Calculated properties

Ca₂BeAs₂ in Ibam by GW (G0W0 from r²SCAN) → theoretical band gap Eg 1.75 eV